First-principles data

formula	space group	system	functional	average volume per atom [A^3/atom]
CoMn2NiSi2	P-6m2	(1,1) superlattice	GGA-PBEsol	11.0
AlAs4GaIn2	Pmm2	-	GGA-PBE	26.5
PdCuSn2	Pmma	-	GGA-PBEsol	19.1
Pd2Cu2InSnBi2	P3m1	1 + 1 superlattice	PET-MAD-S 1.6 (machine-learned potential)	20.6
BaSrTi2O6 (BST50)	Pmma	(2,2) superlattice	PET-MAD-S 1.6+D3(BJ) (machine-learned potential)	12.2
HgMg2PbSe4	P3m1	(3,3) superlattice	r²SCAN	30.0
TiNbTa2Si8	C222	2 + 2 superlattice	r²SCAN	14.4
As2CoMnP2	P2/m	(1,1) superlattice	GGA-PBEsol	13.8